ZnMg$_{2}$S$_{2}$Se in Cmc2$_{1}$, orthorhombic by HSE12 => bulk modulus B 61 GPa
HfPd2Ni in I4/mmm by PBEsol (remark: doubtful: differences from other cells or methods may come from unequal k-meshes, smearings or other settings) => bulk modulus B 198 GPa
Al$_{5}$Ag$_{3}$ in P2/m, monoclinic by EAM (force field) (remark: doubtful: it relaxed to a cell whose proportions differ from the given one's by over 8%) => bulk modulus B 101 GPa
ordered Hf$_{0.5}$Zr$_{1.5}$GeN in P3m1, trigonal by MACE-MPA-0 (machine-learned potential) => bulk modulus B 162 GPa
NbZr4TiN6 in P4mm by PET-OMat-S (machine-learned potential) => bulk modulus B 244 GPa
NiHfSi in P4/nmm, tetragonal by HISS => bulk modulus B 178 GPa
stannite SnZnAg$_{2}$Te$_{4}$ by PET-MAD-S 1.6 (machine-learned potential) => bulk modulus B 43 GPa
Mg$_{2}$CaAsP in P3m1, trigonal, 1/1 superlattice by PET-MAD-S 1.6 (machine-learned potential) => bulk modulus B 54 GPa